Calculated properties

[DFT-PBEsol] TaPt2S4Te2 (space group C2/m), +4.5% biaxial strain in the (001) plane: V/N = 23.0 Å³/atom
[PET-OMat-S (machine-learned potential)] rhombohedral Rb2K2HgP2 (space group No. 166): V/N = 38.9 Å³/atom
[WC] NaAuTe2 (space group C2/m), +1% biaxial strain in the (001) plane: V/N = 31.6 Å³/atom
[SevenNet-0 (machine-learned potential)] orthorhombic Ni2AgRu4 (space group No. 44): V/N = 13.9 Å³/atom
[DFT-PBEsol] rhombohedral CoB2PbO6 (space group No. 148) (remark: doubtful: the run may have ended in a false, metastable or unconverged electronic or spin state): V/N = 10.2 Å³/atom
[vdW-DF2] Pt2NbGe2 (space group I4/mmm): V/N = 18.8 Å³/atom
[PET-OMat-S (machine-learned potential)] tetragonal BaAg2GeSi (space group No. 107): V/N = 22.8 Å³/atom
[PET-MAD-S 1.6+D3(BJ) (machine-learned potential)] tetragonal TeI4 (space group No. 141): V/N = 41.9 Å³/atom